Calculated properties

the Sr-Ac-Ga compound SrAcGa3 (Cmcm, no. 63) was studied in r2SCAN, where its plasma frequency equals 2.55 eV, its vF,rms equals 3.59 ×10⁵ m/s, its ρλ equals 29.0 ×10⁻¹⁶ Ω m², its smallest principal plasma frequency equals 0.95 eV, its Drude plasma energy (maximum over directions) equals 3.14 eV and its ρλ along the most favorable axis equals 19.2 ×10⁻¹⁶ Ω m².